Calculated properties

Task: estimate the PBEsol result for C4MoSiV2 (P3m1).
Answer: bulk modulus 218 GPa